Calculated properties

Compound & Space group & Theory & Result \\
\hline
RbNp$_2$Cl$_7$ & Cmmm, #65 & r2SCAN+rVV10 & effective electron mass in the c direction 6.1 mₑ; electron m* (∥ b) 7.2 mₑ; electron m* (∥ a) 16 mₑ \\
RbBiCrCl$_6$ & C2, #5 & r2SCAN+U+rVV10 & effective mass of electrons at an angle of 17° to [101] 3.4 mₑ; electron m* (∥ b) 5.2 mₑ; effective mass of electrons at an angle of 17° to [10$\bar{1}$] 9.3 mₑ \\
AcZnPuO$_6$ & P312, #149 & r2SCAN meta-GGA & ab-plane effective electron mass 8.7 mₑ; effective electron mass in the c direction 5.3 mₑ \\
CsRh5S8 & C2/m & r2SCAN meta-GGA & effective mass of electrons at an angle of 21° to [101] 0.99 mₑ; electron m* (∥ b) 1.5 mₑ; effective mass of electrons at an angle of 19° to [10$\bar{1}$] 38 mₑ \\
K$_4$CdP$_2$ & R$\bar{3}$m, #166 & r2SCAN+rVV10 & ab-plane effective electron mass 0.33 mₑ; effective electron mass in the c direction 0.25 mₑ \\
Cu$_2$Zn(PO$_4$)(OH)$_3$·2H$_2$O & P2$_1$/c, #14 & r2SCAN meta-GGA & electron m* (∥ b) 5.8 mₑ; electron effective mass in a direction tilted 2 degrees from the a axis 13 mₑ \\
Cu$_2$CdSiTe$_2$S$_2$ & C2, #5 & r2SCAN meta-GGA & effective mass of electrons at an angle of 7° to [10$\bar{1}$] 0.19 mₑ; electron effective mass perpendicular to that direction 0.16 mₑ \\
C$_{10}$H$_9$O$_3$N$_2$Cl·H$_2$O & P1, #1 & r2SCAN+rVV10 & electron effective mass in a direction tilted 25 degrees from the a axis 1.5 mₑ; effective mass of electrons at an angle of 19° to [1$\bar{1}$1] 2.8 mₑ; effective mass of electrons at an angle of 16° to the crystallographic b axis 8.9 mₑ \\
C$_{15}$H$_{10}$O$_2$ & P$\bar{1}$, #2 & r2SCAN+rVV10 & effective mass of electrons at an angle of 13° to [111] 3.9 mₑ; effective mass of electrons at an angle of 22° to [10$\bar{1}$] 9.8 mₑ; effective mass of electrons at an angle of 20° to the crystallographic b axis 23 mₑ \\
Sr$_2$MgWO$_6$ & C2/m, #12 & r2SCAN meta-GGA & electron m* (∥ b) 1.1 mₑ; effective electron mass in the c direction 1.1 mₑ; electron effective mass perpendicular to the bc plane 2.5 mₑ \\
Ag$_3$Fe(CN)$_6$ & P$\bar{3}$1m, #162 & r2SCAN meta-GGA & ab-plane effective electron mass 4.7 mₑ; effective electron mass in the c direction 1.6 mₑ \\
orthorhombic Cd1 Lu1 Rb1 Se3 & Cmcm & r2SCAN+rVV10 & electron m* (∥ a) 0.26 mₑ; effective electron mass in the c direction 0.26 mₑ; electron m* (∥ b) 0.34 mₑ \\
CeHSe & P6$_3$/mmc, #194 & r2SCAN meta-GGA & ab-plane effective electron mass 0.97 mₑ; effective electron mass in the c direction 0.89 mₑ \\
MgNiCo5O12 & P1 & r2SCAN+U+rVV10 & effective mass of electrons at an angle of 9° to the crystallographic b axis 7.7 mₑ; m$_e$* at 13° from the (100) plane normal 10 mₑ \\
Cr$_2$Ti$_5$O$_{13}$ & P$\bar{1}$, #2 & r2SCAN+U & effective electron mass at 8° to the b* axis 0.84 mₑ; electron effective mass in a direction tilted 5 degrees from the a axis 3.4 mₑ \\
Dy3NiGaS7 & P63 & r2SCAN meta-GGA & ab-plane effective electron mass 6.4 mₑ; effective electron mass in the c direction 4.8 mₑ \\